Calculated properties

## C8H7CoN3OS2 (P-1)
HSE06 results
computed smallest valence-to-conduction band separation at the same k-point: 3.51 eV

## Ta2FeRuAs2 (Pm)
r2SCAN results
energy separation between the two highest valence bands: 0.03 eV

## TlAcTiS4 (P21/m)
r²SCAN+rVV10 results
ΔH$_{f}$: -1.6 eV per atom

## rhombohedral Ba$_{5}$La$_{3}$S$_{8}$ (R$\bar{3}$m, No. 166)
r²SCAN+rVV10 results
average net Bader charge per Ba atom: 1.33 e
average net Bader charge per La atom: 1.76 e
average net Bader charge per S atom: -1.49 e

## orthorhombic LiIr$_{3}$ (Imm2, No. 44)
r2SCAN results
remark: metallic, and in good metals electrons carry most of the heat
bulk modulus divided by modulus of rigidity: 2.15
compressional wave velocity: 4.93 km s⁻¹
transverse wave speed c$_{T}$: 2.64 km s⁻¹
Debye sound velocity v$_{D}$: 2.95 km s⁻¹
θ$_{D}$: 368 K
minimum lattice thermal conductivity κ$_{min}$: 1.0 W/m·K

## rhombohedral HgSn$_{2}$As$_{2}$ (R$\bar{3}$m, No. 166)
r²SCAN+rVV10 results
interband ε$_{2}$ at 3 eV: 17
interband ε$_{2}$ at 5 eV: 6.2

## monoclinic Ca$_{8}$Pd$_{2}$Sn (C2/m, No. 12)
r2SCAN results
plasma energy ħω_p: 2.40 eV
root-mean-square Fermi velocity: 3.72 ×10⁵ m/s
interconnect figure of merit ρλ: 33.4 ×10⁻¹⁶ Ω m²
plasma frequency along the direction where it is lowest: 1.94 eV
maximum plasma energy ħω_p: 2.73 eV
ρλ product along the best axis: 26.1 ×10⁻¹⁶ Ω m²

## C6H16N4O6 (P21/c)
HSE06 results
computed band gap: 5.6 eV